## Ge₃Si₂C in #156, neutral Ge vacancy defect (next to 3 Ge and 1 Si), 24-atom supercell, referenced to the pure elements
rSCAN results
remark: doubtful: it includes the strain energy of another functional's geometry
formation energy: 1.90 eV

## YRu3AlSi in P-6m2, neutral Al-on-Y antisite, 36-atom cell, from the pure elements
PET-OMat-S (machine-learned potential) results
formation energy: 3.24 eV

## Ti₃ZrN₄ in #221, neutral Zr-on-Ti antisite, 32-atom supercell, referenced to the pure elements
LAK results
remark: doubtful: it includes the strain energy of another functional's geometry
formation energy: 0.31 eV

## ringwoodite (Mg₂SiO₄), neutral O vacancy defect, 28-atom supercell, referenced to the pure elements
MACE-MPA-0 (machine-learned potential) results
formation energy: 6.74 eV

## MgCdZn4O6 in R3, neutral Cu interstitial, 24-atom cell, from the pure elements
MACE-MPA-0 (machine-learned potential) results
formation energy: 3.46 eV

## TaNb5As6 in P-6m2, neutral As vacancy (site 3 of 3), 36-atom cell, from the pure elements
r²SCAN results
formation energy: 4.22 eV

## AlGa₄As₅ in #82, neutral Al vacancy defect, 40-atom supercell, referenced to the pure elements
GGA-PBEsol results
remark: doubtful
formation energy: 3.42 eV

## NiPtF6 in R-3, neutral Ni vacancy, 32-atom cell, from the pure elements
WC results
remark: doubtful: it includes the strain energy of another functional's geometry
formation energy: 4.22 eV

## cristobalite-type BAsO₄, neutral B vacancy defect, 30-atom supercell, referenced to the pure elements
MACE-MPA-0 (machine-learned potential) results
formation energy: 10.12 eV

## In4AlPAs4 in Cm, neutral In vacancy (site 1 of 4), 30-atom cell, from the pure elements
r²SCAN results
formation energy: 4.09 eV

## Au4Al5Ga3 in P-43m, neutral Ga vacancy, 24-atom cell, from the pure elements
PBE+D3(BJ) results
remark: doubtful: it includes the strain energy of another functional's geometry
formation energy: 1.68 eV

## SnGeSi₄ in #2, neutral Ge vacancy defect, 36-atom supercell, referenced to the pure elements
GGA-PBEsol results
formation energy: 2.69 eV

## monoclinic HfO₂, neutral O self-interstitial, in the hafnium-rich limit, using a cell of 24 atoms
GGA-PBEsol results
formation energy: 7.03 eV

## δ-HfN, neutral N vacancy defect, in the nitrogen-rich limit, using a cell of 32 atoms
PET-MAD-S 1.6 (machine-learned potential) results
formation energy: 3.25 eV

## rock-salt RbF in Fm-3m, neutral Rb vacancy, 32-atom cell, Rb-rich
PET-OMat-S (machine-learned potential) results
formation energy: 3.62 eV

## Mg₃CaO₈ in #148, neutral Mg vacancy defect, 24-atom supercell, referenced to the pure elements
LDA results
formation energy: 7.97 eV